Q: What does r2SCAN meta-GGA give for an In atom (neighbours O at 2.05, 2.08, 2.14, 2.15 and 2.18 Å; nearest metal Zn at 3.03 Å; 5.15 Å from the defect) at an O vacancy holding one H (charge 0; as H on metal; the missing O was bonded to 1 Ga and 2 Zn; nearest metals Ga at 1.7 Å, Zn at 1.8 Å, Zn at 1.8 Å, In at 3.1 Å and Zn at 3.5 Å) in reduced-density amorphous InGaZnO4 (ρ = 5.24 g cm⁻³) (remark: a learned potential made the glass; it may ionize in a larger cell; this form is never the stable one in HSE06)?
A: The s-like net spin within the atom's PAW radius is 0.004 electrons, the p spin population ρp inside the atom's PAW sphere is 0.002 electrons and the local d spin magnetization in the PAW sphere is 0.001 electrons.